With r²SCAN, we obtain for PdCuGa₂ in Fm3̄m a formation energy from the elements of -0.27 eV atom⁻¹.
Calculations on ordered Cd₀.₄Hg₀.₆Se in R3m with HISS yield a calculated energy band gap of 0.70 eV.
Calculations on SrAgLiGe2 in I-4m2 (on the lattice of SrAgCuGe2) with HSE yield a calculated energy band gap of 0.00 eV.
With optPBE-vdW, we obtain for In2TeSe in P-6m2 a volume per atom of 34.6 Å^3/atom.
With r²SCAN, we obtain for TaN in Cmcm an electron-phonon coupling strength λ of 0.491 and an electron mean free path at room temperature of 8.767 nm.
With r²SCAN, we obtain for ScTiAu₄Al₂ in P4/mmm a formation energy from the elements of -0.62 eV atom⁻¹.
Calculations on MgBeSi₂As₄ in I4̄ with DFT-LDA yield an orientationally averaged effective hole mass (harmonic average) of 0.252 m0.
Calculations on W₄Nb₃ in R3m with MACE-MPA-0 (machine-learned potential) yield a formation energy from the elements of -0.06 eV atom⁻¹.